First-principles data

Compound & Symmetry & Case & Theory & Change in volume [%] \\
\hline
MnPtNi$_{6}$ & P4/mmm & at 5 GPa & PBE & -2.567 \\
PbHfO2S & P4/mmm & at 5 GPa & PBEsol & -3.680 \\
BiSbSe$_{3}$ & R3m & at 4 GPa & r²SCAN & -7.587 \\
Cu$_{5}$Co$_{3}$ & P$\bar{6}$m2 & at 8 GPa & PBE & -5.146 \\